r²SCAN gives InAl2P2Sb in I-4m2 a cell volume per atom of 25.0 Å^3/atom.

r²SCAN gives Ru3TaSi2 in No. 123 a ρ_0λ along c of 36.15 10⁻¹⁶ Ω m².

r2SCAN+SOC gives Cu5W in No. 189 a cell volume per atom of 12.2 Å^3/atom.

r²SCAN predicts that CsB2NbO6 in No. 166 (remark: without LO-TO splitting) has a top zone-centre optical mode of 1215 cm^-1.

r²SCAN predicts that CaGa2Se4 in Cccm has an electron effective mass of 0.37 m_0.

MACE-MPA-0 (machine-learned potential) gives ZrGe in P63/mmc (remark: doubtful: it relaxed to a cell whose proportions differ from the given one's by over 8%) a heat of formation of -0.60 eV atom⁻¹.

GGA-PBEsol gives WSn in P6/mmm an electron-phonon resistivity at 300 K of 22.9 uOhm cm.

GGA-PBEsol gives Pb2MgSSe2 in No. 164 a cell volume per atom of 24.8 Å^3/atom.